a-InGaZnO4, O atom (of a hydroxyl; neighbours Ga at 2.11 Å (which has 5 O), Zn at 2.11 Å (6 O), In at 2.19 Å (5 O); H at 0.969 Å; 0.97 Å from the defect) at interstitial H (charge +1; as a hydroxyl; nearest metals Ga at 2.6 Å, In at 2.6 Å, Zn at 2.6 Å, Zn at 2.9 Å and Ga at 3.2 Å); LAK ΔSCF on r2SCAN geometries (remark: a learned potential made the glass; includes a lasting rearrangement of the glass; without the cell's charged background, about 0.2 eV higher per unit of positive charge); O 1s core-level binding energy shift relative to the O average in the defect-free film 1.54 eV
a-SiO2 (4.1 OH/nm²), O atom (in a molecule with no bond to the surface; bonded to H and C; donating an H bond to O) of intact adsorbed HCOOH, θ = 0.69 nm⁻²; PBEsol ΔSCF on r2SCAN+rVV10 geometries (remark: not checked against measurements; one small patch, and a learned potential made the glass; the surface is metastable, as it has a lower form); O 1s binding energy shift relative to O bonded to H and C in gas-phase HCOOH -0.76 eV